First-principles data

[r2SCAN] HfPN3 [Amm2] (remark: doubtful): direction-averaged hole mass mh (harmonic mean) = 0.894 m₀
[PBEsol] Ba3Sn2As4 (barium tin arsenide) [P21/c]: direction-averaged hole mass mh (harmonic mean) = 1.070 m₀
[LDA] InAlO3 (indium aluminum oxide) [R32], uniaxial ε_[1-100] = +2.25%, ε⊥ = 0 (remark: doubtful): direction-averaged hole mass mh (harmonic mean) = 1.681 m₀
[PBE] Sn2BiNbO6 (tin bismuth niobium oxide) [Pmm2] (remark: doubtful): direction-averaged hole mass mh (harmonic mean) = 2.301 m₀
[PBE] Sc2AlN3 (scandium aluminum nitride) [C2/m], under uniaxial strain of -1.5% in the [100] direction: direction-averaged hole mass mh (harmonic mean) = 0.424 m₀
[PBEsol] PbZrO2Se [P4/mmm], P = 5 GPa: direction-averaged hole mass mh (harmonic mean) = 0.161 m₀
[LDA] P-AuBr: direction-averaged hole mass mh (harmonic mean) = 0.651 m₀
[PBEsol] Ba2HfZrO6 (barium hafnium zirconium oxide) [P4/mmm], P = 3 GPa (remark: doubtful): direction-averaged hole mass mh (harmonic mean) = 1.195 m₀
[LDA] Mn2P2O7 [P21/c], biaxially strained by -0.8% in the (001) plane (remark: not the ground state): direction-averaged hole mass mh (harmonic mean) = 1.667 m₀, highest spin magnetic moment among all atomic sites = 4.458 μB, strain energy per atom = 0.864 meV/atom, average of the two in-plane principal stresses (tension taken as positive) = -1.369 GPa
[PBE] HfZr3O8 (hafnium zirconium oxide) [C222], biaxially strained by +2.25% in the (001) plane (remark: doubtful): direction-averaged hole mass mh (harmonic mean) = 2.192 m₀
[PBE] NaBaZrBiO6 [P4/nmm] (remark: doubtful): direction-averaged hole mass mh (harmonic mean) = 1.478 m₀
[r2SCAN] Pb2TiSnO6 (lead titanium tin oxide) [Pmm2], under +1.8% shear between [010] and [001] (remark: doubtful): direction-averaged hole mass mh (harmonic mean) = 0.639 m₀